First-principles data

When iron on the gallium site in GaN (charge -1, spin 2, about Cs symmetry, nucleus: Ga with 4 N at 1.90 to 1.96 Å, 3.19 Å from the atom with the most spin, mean of 2 alike) is calculated with HSE06 (remark: the isotropic part lacks core polarization), the isotropic hf interaction constant a of ⁶⁹Ga is 3.10 MHz and the Ga-69 dipolar hyperfine constant A$_{dip}$ (A∥ = A$_{iso}$ + 2A_dip) is 0.49 MHz.